| crystal | system | functional | remark | result |
|---|---|---|---|---|
| clean Ru(0001) surface | pentakis(dimethylamido)tantalum adsorbed on a full inhibitor layer of acetic acid (bound by AcOH → C2H3O2* + ½ H2; 7.6 per nm²), cell footprint 1.57 nm², gas pressure set to 10 Pa | transition-state theory on r²SCAN+rVV10 | not checked against measurements; with estimated vibrations | log10 of the equilibrium site occupancy (fraction of sites) by the intact molecule at 250 °C, neglecting reactions -10.7 |
| a-SiO<sub>2</sub> (4.1 OH/nm²) | AlCl3 adsorbed on a full inhibitor layer of (dimethylamino)trimethylsilane (bound by SiMe3(NMe2) + H* → SiC3H9* + C2H7N; 2.8 per nm²), less one molecule per cell,, cell footprint 1.45 nm², gas pressure set to 10 Pa | transition-state theory on rev-vdW-DF2//r²SCAN+rVV10 | not checked against measurements; one patch of a glass that a learned potential made; the slab has a lower form; with estimated vibrations | log10 of the equilibrium site occupancy (fraction of sites) by the intact molecule at 250 °C, neglecting reactions -1.2 |
| a-Al<sub>2</sub>O<sub>3</sub> (7.2 OH/nm²) | MoO2Cl2 adsorbed on a full inhibitor layer of (diethylamino)trimethylsilane (bound by SiMe3(NEt2) + H* → SiC3H9* + C4H11N; 2.7 per nm²), cell footprint 1.11 nm², gas pressure set to 10 Pa | transition-state theory on r²SCAN+rVV10 | not checked against measurements; one patch of a glass that a learned potential made; the slab has a lower form; with estimated vibrations | log10 of the equilibrium site occupancy (fraction of sites) by the intact molecule at 400 °C, neglecting reactions -9.7 |
| a-InGaZnO<sub>4</sub> (6.9 OH/nm²) | tricarbonyl(trimethylenemethane)ruthenium adsorbed on a full inhibitor layer of butanethiol (bound by BuSH + OH* → C4H9S* + H2O; 5.2 per nm²), cell footprint 1.16 nm², gas pressure set to 10 Pa | transition-state theory on optB88-vdW//r²SCAN+rVV10 | not checked against measurements; one patch of a glass that a learned potential made; the slab has a lower form; with estimated vibrations | log10 of the equilibrium site occupancy (fraction of sites) by the intact molecule at 250 °C, neglecting reactions -7.3 |
| amorphous Si3N4 with 4.3 NH2 and 4.3 NH per nm² | bis(ethylcyclopentadienyl)ruthenium adsorbed on a full inhibitor layer of benzoic acid (bound by PhCOOH + NH2* → C7H5O2* + NH3; 4.3 per nm²), less one molecule per cell,, 1.16 nm² cell, gas at 10 Pa | transition-state theory on r²SCAN+rVV10 | not checked against measurements; one patch of a glass that a learned potential made; the slab has a lower form; with estimated vibrations | log10 of the equilibrium site occupancy (fraction of sites) by the intact molecule at 250 °C, neglecting reactions -7.1 |
| a-HfO<sub>2</sub> (6.7 OH/nm²) | HfCl4 adsorbed on a full inhibitor layer of hexanethiol (bound by HexSH + OH* → C6H13S* + H2O; 4.2 per nm²), less one molecule per cell,, cell footprint 1.19 nm², gas pressure set to 10 Pa | transition-state theory on ωB97M-V//r²SCAN+rVV10 | not checked against measurements; one patch of a glass that a learned potential made; with estimated vibrations | log10 of the equilibrium site occupancy (fraction of sites) by the intact molecule at 250 °C, neglecting reactions 0.0 |
| clean TiN(100) | MoF6 adsorbed on a full inhibitor layer of butanethiol (bound by BuSH → C4H9S* + ½ H2; 5.6 per nm²), cell footprint 1.78 nm², gas pressure set to 10 Pa | transition-state theory on r²SCAN+rVV10 | not checked against measurements; its electronic state is in doubt; the adsorbed precursor is ionized, so this holds only at about one per cell; the reference layer relaxed to a lower form; with estimated vibrations | log10 of the equilibrium site occupancy (fraction of sites) by the intact molecule at 400 °C, neglecting reactions -5.4 |
| bare W(110) | (cyclopentadienyl)tris(dimethylamido)zirconium adsorbed, 1.13 nm² cell, gas at 10 Pa | transition-state theory on optB88-vdW//r²SCAN+rVV10 | not checked against measurements; crowded by its periodic images; the adsorbed molecule has a nearly broken bond | log10 of the equilibrium site occupancy (fraction of sites) by the intact molecule at 250 °C, neglecting reactions 0.0 |